ordered TiRhAs₀.₂₅P₀.₇₅ [P4̄3m] / DD-PBE0 / computed Eg^dir: 1.173 eV / median optical transition energy E_med: 3.843 eV
ordered Cd₀.₅Zn₀.₅BeS₂ [P3m1] / hybrid DFT (HSE06) / computed Eg^dir: 2.994 eV / reciprocal of the direction-averaged inverse hole effective mass: 0.705 mₑ
Cu2MgSiSSe3 [Cm] / LMBJ / computed Eg^dir: 1.759 eV
MgZn₆S₆Se [R3m] / hybrid DFT (HSE06) / computed Eg^dir: 2.752 eV
Mg₃Pb₃Se₂Te₄ [P3m1] / TASK / computed Eg^dir: 1.536 eV
HZn₂PS₅ [P1̄] / mBJ / computed Eg^dir: 3.217 eV
Mg₄SnS₃Te₂ [R3m] / optB88-vdW / computed Eg^dir: 1.459 eV
Al₂S₃ (dialuminum trisulfide) [I4₁md] / hybrid DFT (HSE06) / computed Eg^dir: 4.263 eV / Hill-averaged shear modulus GH: 21.36 GPa / VRH Young's modulus: 52.84 GPa / elastic stiffness constant C11: 84.35 GPa / elastic stiffness constant C12: 11.67 GPa / elastic stiffness constant C13: 13.51 GPa [measured: Al2S3 (α, P61): band gap = 4.1 eV (300 K)]